Simulation summary

| Crystal | Symmetry | System | Method | D(E) averaged from about 0.4 eV below to about 0.4 eV above EF [states/eV per atom] |
|---|---|---|---|---|
| MgHfBi | I4/mmm | Ti substituting for Hf, 1 in 10 | HSE12 | 0.334 |